With DFT-PBE, we obtain for the point defect Sb_{Mo} (site 2 of 2) in MoN [P6_3/mmc] (substituted fraction x = 1/16) a mean density of states in a window of roughly ±0.4 eV centred on EF of 0.428 states/eV per atom.

With PBE+D3(BJ), we obtain for the point defect Cl_{Se} (site 2 of 2) in Pt3S2Se4 [P-3m1] (substituted fraction x = 1/16) a mean density of states in a window of roughly ±0.4 eV centred on EF of 0.266 states/eV per atom.

With vdW-DF-cx, we obtain for the point defect Si_{Al} (4-fold site) in Al4Ba [I4/mmm] (3.12% Si-doped) a mean density of states in a window of roughly ±0.4 eV centred on EF of 0.290 states/eV per atom.

With LAK, we obtain for A15 Nb3Al [Pm-3n] a mean density of states in a window of roughly ±0.4 eV centred on EF of 1.155 states/eV per atom.

With DFT-r2SCAN, we obtain for TiTaCN [R3m] a mean density of states in a window of roughly ±0.4 eV centred on EF of 0.319 states/eV per atom.

With DFT-PBE, we obtain for C49 ZrSi2 a mean density of states in a window of roughly ±0.4 eV centred on EF of 0.252 states/eV per atom.

Calculations on the point defect V_{Al} (q = 0) (4-fold site) in Al3S4 [Fd-3m] (supercell size: 56 atoms) with DFT-PBEsol yield a mean density of states in a window of roughly ±0.4 eV centred on EF of 0.158 states/eV per atom.

Calculations on Ti2CN [R-3m] with DFT-PBE yield a mean density of states in a window of roughly ±0.4 eV centred on EF of 0.308 states/eV per atom.

Calculations on rock-salt ZrN [Fm-3m] with DFT-PBEsol yield a mean density of states in a window of roughly ±0.4 eV centred on EF of 0.304 states/eV per atom.

With DFT-PBE, we obtain for the point defect Pd_{Co} in B2 FeCo [Pm-3m] (25% Pd-doped) (remark: doubtful) a mean density of states in a window of roughly ±0.4 eV centred on EF of 0.924 states/eV per atom and a spin polarization near EF of -67.92 %.

Calculations on Au [Im-3m] with SCAN yield a mean density of states in a window of roughly ±0.4 eV centred on EF of 0.266 states/eV per atom.

With DFT-PBE, we obtain for fluorite-type CoSi2 [Fm-3m] a mean density of states in a window of roughly ±0.4 eV centred on EF of 0.326 states/eV per atom.